crystal, symmetry, case, method, remark, result
inverse spinel O4SnZn2, "Imma, #74", "neutral zinc monovacancy, site 4c at 0.25 0.25 0.25, Zn-rich", r2SCAN meta-GGA, -, unrelaxed formation energy 6.91 eV
GeMgO6Te, "P-31c, #163", tellurium monovacancy, r2SCAN with HSE06 band edges, further charges may be stable, unpaired electrons (charge +3) 1; unpaired electrons (charge +2) 2; unpaired electrons (charge +1) 1; unpaired electrons (charge 0) 0.00; unpaired electrons (charge -2) 2; unpaired electrons (charge -4) 2
Sr6ZrO8, Fm-3m, "Zr on Sr's site, in the growth that favours it most", r2SCAN with HSE06 band edges, further charges may be stable, formation energy with Fermi level at valence band top (charge +2) -6.84 eV
GaSe3V, "P21/m, #11", -, r2SCAN+rVV10, -, exfoliation energy 17.0 meV/Å²; exfoliation energy 40 meV/atom; exfoliation energy from a better stacking 17.3 meV/Å²; layer ionisation energy 5.70 eV